First-principles data

* orthorhombic Ca2CdTe3 [Immm], in the Ca2MgTe3 lattice: r²SCAN vt (polycrystal) 2.168 km s⁻¹, Debye temperature ΘD from the average sound velocity 230.2 K
* trigonal Hf2VS2Se4 [P-3m1], uniaxial strain ε = -0.8% along [0001]: HSE06+D3(BJ) volume 21.3 Å³/atom
* trigonal Ti5Cu7 [P-3m1]: EAM (force field) volume 14.1 Å³/atom
* hcp Fe, [1-100] axis strained by +3%, remaining dimensions unchanged: r²SCAN+rVV10 electronic density of states near the Fermi level (within about 0.2 eV) 1.171 states/eV per atom, Fermi velocity averaged over the Fermi surface 3.648 10⁵ m/s, elastic strain energy 15.61 meV atom⁻¹, uniaxial stress (tension positive) 16.39 GPa